Simulation summary

At the r²SCAN level, As substituting for S (next to 1 Cu, 1 Mn and 2 Zr) in CuMnZrS4 in Imma (1 in 16) shows a DOS near E_F (about ±0.4 eV) of 0.311 states/eV per atom, an electron spin polarization in an energy window around E_F of 75.20 %, a net μ_spin per cell of 15.02 Bohr magnetons and a maximum local spin moment of 3.963 Bohr magnetons.
At the r²SCAN level, IrCo(001) in I4₁/amd (d_slab = 5.6 Å) (remark: doubtful) shows a workfunction of 5.20 eV.